Simulation summary

[LDA] BaSiF6 in Fm-3m: effective mass of electrons = 0.61 m_e
[GGA-PBEsol] Ca3 Se4 Sn1 in Pm-3m (remark: doubtful: the gap is so narrow that the bands may be inverted): effective mass of electrons = 0.06 m_e
[rVV10] Br6 Re1 Tl2 in C2/m, two-dimensional crystal, 1 layer thick (remark: not the ground state): effective mass of electrons = 0.88 m_e
[r²SCAN+rVV10] Fr1 In1 O2 in I-42d: effective mass of electrons = 0.28 m_e